Simulation summary

Ag8Au [I4/mmm] by r²SCAN+SOC (remark: doubtful: it includes the strain energy of another functional's geometry) → heat of formation 0.0 eV atom⁻¹
Ag5Ba6Pd [Cmmm] by N12 (remark: doubtful: it includes the strain energy of another functional's geometry) → heat of formation -0.2 eV atom⁻¹
Hf2As [P-62m] by LDA (remark: doubtful: it includes the strain energy of another functional's geometry) → heat of formation -0.8 eV atom⁻¹
MgPdGa [P-62m] by WC (remark: doubtful: it includes the strain energy of another functional's geometry) → heat of formation -0.6 eV atom⁻¹
Ca2Cu9Sc [C2/m] by r2SCAN → heat of formation -0.1 eV atom⁻¹
As2Ca3P [P-62m] by r2SCAN → heat of formation -1.3 eV atom⁻¹
chalcopyrite CdSb2Si by HSE06 → heat of formation 0.0 eV atom⁻¹
CoH6LaSr [F-43m] by PET-OMat-S (machine-learned potential) → heat of formation -0.5 eV atom⁻¹
CN3Nb3Zr [P3m1] by MS-B86bl (remark: doubtful: it includes the strain energy of another functional's geometry) → heat of formation -1.0 eV atom⁻¹
N2OTaY [Ima2] by vdW-DF2 → heat of formation -2.1 eV atom⁻¹
Mn5Te6 [R-3] by r2SCAN (remark: doubtful: it relaxed to a cell whose proportions differ from the given one's by over 8%) → heat of formation -0.5 eV atom⁻¹
S8Sb4Si [F-43m] by r2SCAN → heat of formation -0.4 eV atom⁻¹
O2PdRb2 [Cmc21] by r²SCAN+D3(BJ) → heat of formation -1.1 eV atom⁻¹
Ag3Br3Cl2 [Cm] by HSE06 (remark: doubtful: it includes the strain energy of another functional's geometry) → heat of formation -0.4 eV atom⁻¹
Mn4Si2Y [Cmmm] by LDA (remark: doubtful: it includes the strain energy of another functional's geometry) → heat of formation -0.6 eV atom⁻¹
CoIr3Ni2Y6Zn3 [Imm2] by PET-OMat-S (machine-learned potential) → heat of formation -0.6 eV atom⁻¹